Simulation summary

We ran HSE06 + SOC on the GaAs$_{0.625}$P$_{0.1875}$Sb$_{0.1875}$/GeSn (Sn content 12.5%) heterojunction, pseudomorphic on GaAs(110) (remark: this method failed a lab check: barrier for electrons) and found that its conduction band offset E$_c$(second layer) − E$_c$(first layer) is -0.300 eV.

When CuGa$_3$P$_2$Te$_2$ in No. 115 is calculated with DD-r2SCANH with spin-orbit coupling, the bandgap difference (lowest direct − fundamental, DD-r2SCANH) is 0.00 eV.

We ran r2SCAN+rVV10 on Hf$_5$Te$_4$(110) [I4/m] on top of CuMnAs(001) [P4/nmm] and found that its interfacial work of separation is 1.75 J m⁻², its d$_{min}$ (film–substrate) is 2.65 Å and its ΔΦ (film relative to the substrate) is -1.19 eV.

When LaB$_6$(111) [Pm$\bar{3}$m] on top of TiC(100) [Fm$\bar{3}$m] is calculated with r2SCAN+rVV10, the interfacial work of separation is 1.76 J m⁻², the d$_{min}$ (film–substrate) is 1.67 Å and the ΔΦ (film relative to the substrate) is -0.824 eV.